DFT results

r2SCAN meta-GGA gives Cu3Au5 (space group P4/mmm, #123) a formation energy per atom of 0.0 eV/atom.

r2SCAN meta-GGA gives Ga2AsS4 (space group P4/nnc, #126) a formation energy per atom of -0.6 eV/atom.

r2SCAN meta-GGA gives Ba2MgF6 (space group P21/c, #14) a formation energy per atom of -4.0 eV/atom.

r2SCAN meta-GGA predicts that Mg3Zr2In3 (space group Pmmm, #47) has a formation energy per atom of -0.3 eV/atom.

r2SCAN meta-GGA predicts that SrMg3Al2 (space group C2/m) has a formation energy per atom of -0.1 eV/atom.

r2SCAN meta-GGA predicts that SrCa2Zn6 (space group P6/mmm, #191) has a formation energy per atom of -0.3 eV/atom.

r2SCAN meta-GGA gives Ca2Ni3SnGe (space group Pmma, #51) a formation energy per atom of -0.5 eV/atom.

r2SCAN meta-GGA predicts that CuGa5Se8 (space group P-42m, #111) has a formation energy per atom of -0.7 eV/atom.

r2SCAN meta-GGA predicts that Sc2CSb (space group P63/mmc, #194) has a formation energy per atom of -0.9 eV/atom.

r2SCAN meta-GGA gives SrMgRh (space group P-62m, #189) a formation energy per atom of -0.3 eV/atom.

r2SCAN meta-GGA predicts that Au4AlSn5 (space group C2/m, #12) has a formation energy per atom of 0.0 eV/atom.

r2SCAN meta-GGA predicts that Sc2Mn3Ru (space group P63/mmc, #194) has a formation energy per atom of -0.3 eV/atom.

r2SCAN meta-GGA predicts that MnPd9Bi2 (space group P4/mmm, #123) has a formation energy per atom of -0.3 eV/atom.

r2SCAN meta-GGA predicts that SrSi6 (space group Cmcm, #63) has a formation energy per atom of -0.1 eV/atom.

r2SCAN meta-GGA gives Ag5PaS5 (space group C2/m, #12) a formation energy per atom of -0.6 eV/atom.

r2SCAN+U predicts that Ca2Fe3Sb(PO4)6 (space group R3, #146) has a formation energy per atom of -2.4 eV/atom.

r2SCAN meta-GGA gives Li3Cr2PuSe6 (space group C2/m) a formation energy per atom of -1.3 eV/atom.

r2SCAN meta-GGA predicts that KLiTiO3 (space group Cmcm, #63) has a formation energy per atom of -2.8 eV/atom.

r2SCAN meta-GGA gives La5ScAg4 (space group P4/mmm) a formation energy per atom of -0.2 eV/atom.

r2SCAN meta-GGA gives RhPd12Au3 (space group P4/mmm, #123) a formation energy per atom of 0.0 eV/atom.

r2SCAN meta-GGA gives Ca7Sn3N2 (space group Cmmm, #65) a formation energy per atom of -1.0 eV/atom.

r2SCAN meta-GGA gives Rh2InGe (space group Pmmn) a formation energy per atom of -0.5 eV/atom.

r2SCAN meta-GGA gives Ba2AsF7 (space group C2/c, #15) a formation energy per atom of -3.4 eV/atom.

r2SCAN+U predicts that CoZrSbO6 (space group P42nm) has a formation energy per atom of -2.2 eV/atom.